Computed values

When AlGaP2 in P-4m2 (2 + 2 superlattice) is calculated with revPBE (remark: doubtful), the conduction-band effective mass is 0.34 m0. We ran PBE on cubic MgCd3S4 in P-43m, #215 and found that its conduction-band effective mass is 0.17 m0. When tetragonal Cs2Sn2IBr4Cl in P4/mmm, #123 (m/n superlattice, m = 2, n = 2) is calculated with PBEsol (remark: doubtful: the gap is so narrow that the bands may be inverted), the conduction-band effective mass is 0.08 m0. When tetragonal Li2SrTaNbO7 in I4mm, #107 (m/n superlattice, m = 1, n = 1) is calculated with PBEsol, the conduction-band effective mass is 0.43 m0. When orthorhombic InAl3As2P2 in Amm2, #38 (m/n superlattice, m = 1, n = 1) is calculated with PBEsol, the conduction-band effective mass is 0.31 m0. When CsKPtC2 in P2/m (1 + 1 superlattice) is calculated with PBEsol, the conduction-band effective mass is 0.24 m0. We ran GLLB-SC on trigonal Sn2SSe3 in P3m1, #156 and found that its conduction-band effective mass is 0.31 m0. When Al2Ga2P3As in Pm (2 + 2 superlattice) is calculated with AM05, the conduction-band effective mass is 0.32 m0. We ran PBEsol on B4 magnesium selenide and found that its conduction-band effective mass is 0.19 m0. We ran PBEsol on tetragonal AlInGa2As4 in P-4m2, #115 (m/n superlattice, m = 1, n = 1) and found that its conduction-band effective mass is 0.03 m0. We ran PBEsol on monoclinic MgCdZn2O4 in Pm, #6 (m/n superlattice, m = 2, n = 2) and found that its conduction-band effective mass is 0.16 m0. When rhombohedral Sc2AlGaO6 in R3, #146 is calculated with PBEsol, the conduction-band effective mass is 0.58 m0. When GaAlAsP in Pmm2 (3 + 3 superlattice) is calculated with GLLB-SC (remark: doubtful), the conduction-band effective mass is 0.18 m0. We ran r²SCAN+D3(BJ)-ATM on rhombohedral KLiTa2O6 in R3, #146 (remark: doubtful: the result may have an error that comes from the set-up or the analysis) and found that its conduction-band effective mass is 1.07 m0. We ran LDA on KTlTeCl6 in R-3m (2 + 2 superlattice) (remark: doubtful) and found that its conduction-band effective mass is 0.42 m0. We ran PBE on monoclinic yttrium tantalate in P21, #4 and found that its conduction-band effective mass is 1.61 m0. We ran MS2 on SnGeSSe in Pm and found that its conduction-band effective mass is 0.32 m0. When orthorhombic In2GaAlAs2P2 in Pmm2, #25 (m/n superlattice, m = 3, n = 3) is calculated with PBE+D3, the conduction-band effective mass is 0.08 m0. We ran PBEsol on orthorhombic Cs2AgAuO2 in Amm2, #38 (m/n superlattice, m = 2, n = 2) and found that its conduction-band effective mass is 1.03 m0. We ran PBEsol on tetragonal NaAgTe in P4/nmm, #129 and found that its conduction-band effective mass is 0.07 m0. When trigonal Zn2STe in P3m1, #156 is calculated with PBE (remark: doubtful: the gap is so narrow that the bands may be inverted), the conduction-band effective mass is 0.12 m0. When monoclinic Pb4S2SeTe in Pm, #6 is calculated with PBEsol (remark: doubtful: the cells may differ in a second way, such as a distortion that only some of them made, so their differences needn't come from the stated change), the conduction-band effective mass is 0.32 m0. We ran r2SCAN on trigonal Zn2SeS in P3m1, #156 (m/n superlattice, m = 2, n = 2) and found that its conduction-band effective mass is 0.16 m0. We ran PBE+D3(BJ) on α-beryllium bromide and found that its conduction-band effective mass is 0.42 m0.